First-principles data

Crystal & System & Theory & Δz of MoO at 9.31 fs [Å] & Δz of MoO at 20.25 fs [Å] & Δz of MoO at 32.72 fs [Å] & Δz of MoO at 46.12 fs [Å] & Δz of MoO at 60.26 fs [Å] & Δz of MoO at 75.11 fs [Å] \\
\hline
monolayer of MoS2, then modified (S replaced by O: 2.9 per nm²) & recoil ejection of MoO from the surface, kick along the outward normal to the group MoO as a whole with ligands that it shared with its neighbours, which has 4 Mo-S, 1 Mo-O and 2 O-Mo bonds to the surface and whose Mo lies 1.66 Å below the highest atom, 1.40 nm² cell at 0 K, one trajectory after a recoil of 19.29 eV & r2SCAN molecular dynamics & 0.520 & 1.03 & 1.51 & 2.01 & 2.52 & 3.00 \\